{"formula": "trigonal BNi6Si2", "sg": "P31m, trigonal", "case": "V_Si×, 27-atom simulation cell", "xc": "DFT-PBEsol", "electronic density of states near the Fermi level (within about 0.4 eV) [states/eV per atom]": 0.686}